First-principles data

| Compound | System | Method | Remark | Electron Schottky barrier height with polarization pointing away from the interface [eV] | EC − EF at the interface that the polarisation points towards [eV] | p-type Schottky barrier with polarisation pointing away from the interface [eV] | p-type Schottky barrier with polarisation pointing towards the interface [eV] |
|---|---|---|---|---|---|---|---|
| a shorted capacitor of wurtzite Al0.75Sc0.25N (0001) between Zr-ended ZrN(111) electrodes | 8 cation planes thick, ordered alloy with zigzag chains of the rarer cation, rock-salt ZrN strained to fit the film, abrupt single-domain model | PBEsol with a finer k-mesh on r2SCAN+rVV10 geometries | the same calculation in HSE06 missed its lab check; a band edge is near the Fermi level in r2SCAN+rVV10, so carriers may spill into the film | 0.17 | 1.24 | 3.52 | 2.46 |
| a shorted capacitor of tetragonal (P4mm) KNbO3 (001) between Co-ended CoAl(001) electrodes | 17 cation planes thick, ending in KO, CsCl-type CoAl strained to fit the film, abrupt single-domain model | PBEsol on r2SCAN+rVV10 geometries | the same calculation in HSE06 missed its lab check; sensitive to spin; carriers spilled into the film in r2SCAN+rVV10, so barriers and fields reflect a pinned band edge, not the interface | 0.48 | -0.17 | 1.07 | 1.71 |